Relaxed structures from a DFT study of Ti on Al's site in LaAlO3 (R-3c)

They can include metastable forms and reference structures, such as a clean host or a free molecule. Learned potentials proposed many of the starting structures, and made any amorphous part.

A periodic cell (Al31La32O96Ti, net moment 1 μB), relaxed in r2SCAN:
160
Lattice="0 0 -13.1111 0 -12.3986 4.3704 -10.7375 6.1993 4.3704" pbc="T T T"
O -1.415 -0.647 -12.014
O -0.18 -4.663 -9.824
La -2.683 -4.648 -9.829
O -1.274 -2.193 -9.827
La -5.365 0.007 -9.828
O -2.84 0.003 -9.84
La -0.042 -0.017 -9.84
Al -5.37 -3.096 -8.736
Al -0.003 -3.109 -8.743
Al -2.693 1.549 -8.739
O -1.43 -8.678 -7.664
La 0 -6.196 -7.65
O -4.098 -4.021 -7.665
O -6.792 0.62 -7.656
O -4.117 0.912 -7.654
La -5.366 3.097 -7.651
O -9.474 5.252 -7.69
O -4.106 -8.374 -7.641
O -2.505 -6.203 -7.641
O -6.782 -3.745 -7.642
O -1.416 -3.737 -7.638
La -8.053 -1.555 -7.644
O -5.195 -1.561 -7.625
La -2.693 -1.557 -7.642
O -1.452 0.622 -7.641
O -9.475 0.921 -7.64
O -7.869 3.087 -7.649
Al -0.024 -9.281 -6.567
Al -2.687 -4.648 -6.555
Al -5.369 -0.002 -6.553
Al -8.061 4.618 -6.572
Al -0.026 -0.007 -6.545
O -1.275 -10.207 -5.46
O -3.954 -9.933 -5.457
O -5.536 -7.75 -5.461
La -2.698 -7.744 -5.469
O -0.199 -7.716 -5.486
O -3.956 -5.567 -5.479
O -6.643 -5.289 -5.451
La -10.733 -3.103 -5.462
O -8.213 -3.098 -5.465
La -5.377 -3.104 -5.46
O -2.866 -3.093 -5.469
La 0.001 -3.101 -5.462
O -6.632 -0.912 -5.456
O -1.264 -0.927 -5.464
O -9.314 -0.634 -5.463
O -3.944 -0.621 -5.452
La -8.052 1.537 -5.467
O -5.534 1.552 -5.472
La -2.691 1.55 -5.459
O -9.332 3.692 -5.491
O -1.276 -5.263 -5.44
Al -5.37 -6.198 -4.371
Al -0.007 -6.19 -4.372
Al -8.056 -1.554 -4.366
Al -2.685 -1.55 -4.37
Al -5.363 3.091 -4.368
O -2.529 -9.302 -3.271
La -0.035 -9.269 -3.274
O -4.098 -7.112 -3.286
O -6.78 -6.839 -3.267
O -1.414 -6.845 -3.27
O -10.571 -4.663 -3.264
La -8.056 -4.66 -3.261
O -5.185 -4.646 -3.292
La -2.679 -4.65 -3.281
O -6.794 -2.471 -3.273
O -1.426 -2.478 -3.288
O -9.489 -2.179 -3.291
O -4.106 -2.172 -3.276
O -7.894 -0.005 -3.27
La -5.371 0.002 -3.278
O -2.504 -0.006 -3.271
O -9.466 2.188 -3.286
O -4.094 2.164 -3.3
O -6.781 2.451 -3.272
O -10.573 4.645 -3.286
La -8.057 4.617 -3.287
Al -2.685 -7.749 -2.185
Al -5.344 -3.092 -2.195
Al -0.001 -3.097 -2.187
Al -8.054 1.55 -2.185
Al -2.683 1.549 -2.185
O -0.185 -10.852 -1.078
O -3.956 -8.653 -1.099
O -6.635 -8.389 -1.075
O -1.272 -8.386 -1.084
O -8.276 -6.282 -1.134
La -5.335 -6.229 -1.096
O -2.841 -6.196 -1.099
La -0.004 -6.196 -1.089
O -6.549 -4.017 -1.113
O -1.253 -4.011 -1.086
O -9.374 -3.654 -1.099
O -3.917 -3.722 -1.099
La -8.051 -1.517 -1.083
O -5.534 -1.545 -1.084
La -2.677 -1.543 -1.099
O -0.175 -1.538 -1.115
O -9.327 0.649 -1.098
O -3.953 0.637 -1.102
O -6.642 0.912 -1.084
O -8.213 3.105 -1.1
La -5.37 3.096 -1.09
Al 0 -9.3 0.001
Ti -8.054 -4.649 0
Al -2.677 -4.648 -0.001
Al -5.367 0.01 0.003
Al 0 -0.003 -0.004
O -1.414 -9.931 1.109
O -5.171 -7.782 1.116
La -2.672 -7.754 1.099
O -6.733 -5.645 1.099
O -1.416 -5.565 1.087
O -9.558 -5.281 1.114
O -4.095 -5.291 1.09
La -5.328 -3.082 1.1
O -2.53 -3.102 1.1
La -0.005 -3.107 1.088
O -7.832 -3.016 1.134
O -9.472 -0.91 1.076
O -4.096 -0.906 1.087
O -6.776 -0.592 1.121
O -10.573 1.548 1.102
La -2.687 1.548 1.089
La -8.055 1.563 1.097
O -5.19 1.564 1.084
O -6.793 3.734 1.093
O -9.476 4.012 1.086
Al -5.346 -6.217 2.197
Al 0 -6.202 2.187
Al -8.047 -1.518 2.202
Al -2.685 -1.55 2.186
O -1.272 -11.477 3.296
O -2.865 -9.294 3.271
O -6.619 -7.119 3.292
O -1.264 -7.124 3.271
O -9.314 -6.828 3.274
O -3.94 -6.82 3.294
La -8.051 -4.639 3.262
O -5.536 -4.636 3.265
O -9.327 -2.459 3.268
O -3.955 -2.453 3.274
O -6.634 -2.152 3.32
O -8.238 0.013 3.28
O -6.633 2.179 3.27
O -9.315 2.48 3.286
Al -8.052 -7.745 4.367
Al -2.685 -7.749 4.371
Al -8.054 1.55 4.371
La -10.731 -6.195 5.461
O -7.895 -6.201 5.466
La -5.375 -6.196 5.463
O -9.465 -4.01 5.452
O -10.572 -1.549 5.462
Al -5.37 -9.296 6.555
Al -8.054 -4.649 6.556
La -8.054 -7.743 7.645
O -9.325 -5.553 7.643
